Compound  Case  Theory  Remark  Net Co growth per cycle (400 °C) [atoms/nm²]  Net Si growth per cycle (400 °C) [atoms/nm²]
thermal ALD of CoSi2 on Si-terminated CoSi2(111) from CoCp(CO)2, then Si2H6  doses: 10 Pa for 2 s then 100 Pa for 10 s, with 5 s purges  a mean-field microkinetic model on optB88-vdW//rev-vdW-DF2 (worse than guessing on published processes)  this model missed its lab check; growth from the precursor alone may be false; the model has no sink for the precursor's carbon, so any that stays limits growth; no growth of CoSi2, with solid C favoured; that may be false, as this functional puts deposition too far uphill  0.00  0.00